Computed values

monoclinic gallium oxide, C interstitial, net spin 1 μB at charge +3 and 0 μB at charge +2, in a metastable form at charge +3
functional: HISS
remark: one charge is never the lowest (negative U); other motions may carry the capture; one vibration describes it poorly; such barriers missed their lab check, and real ones can be far lower
activation barrier for capture of an electron at charge +3, Marcus model: 0.28 eV

monoclinic hafnium oxide, Ir interstitial, net spin 1 μB at charge +2 and 0 μB at charge +1
functional: HISS
remark: the host also self-traps holes; such barriers missed their lab check, and real ones can be far lower
Marcus hole-capture barrier, q = +1: 1.00 eV

diamond cubic silicon, Se–Sb complex (Se$_{\mathrm{Si}}$–Sb$_{\mathrm{Si}}$), net spin 0 μB at charge +1 and 1 μB at charge 0
functional: DD-r2SCAN
remark: it has rearranged away from the named sites; such barriers missed their lab check, and real ones can be far lower
activation barrier for capture of an electron at charge +1, Marcus model: 0.11 eV

alpha-quartz silica [P3$_2$21], O–H complex (O$_{\mathrm{i}}$–H$_{\mathrm{i}}$), net spin 1 μB at charge 0 and 0 μB at charge -1, in a metastable form at charge 0
functional: HISS
remark: other motions may carry the capture; the carrier moves to other atoms on the way, and a lower barrier may exist; one vibration describes it poorly; such barriers missed their lab check, and real ones can be far lower
Marcus hole-capture barrier, q = -1: 0.05 eV